Computed values

* single Mo adatom on clean TaC(100): r2SCAN+rVV10 d$_{min}$(adatom–C) at the saddle point of the lowest-energy hopping path 1.99 Å, transition-state height above the clean surface's topmost atom, for the lowest-barrier hop 1.74 Å, q$_{Bader}$ at the saddle point of the easiest hop 0.22 e, abs(μ$_{spin}$) on the adatom (Hirshfeld, easiest-hop saddle) 1.51 μ_B
* adsorbed Nb monomer on graphene: r2SCAN+rVV10 (remark: functionals disagree on its spin) d$_{min}$(adatom–C) at the saddle point of the lowest-energy hopping path 2.36 Å, transition-state height above the clean surface's topmost atom, for the lowest-barrier hop 2.26 Å, q$_{Bader}$ at the saddle point of the easiest hop 0.49 e, abs(μ$_{spin}$) on the adatom (Hirshfeld, easiest-hop saddle) 3.96 μ_B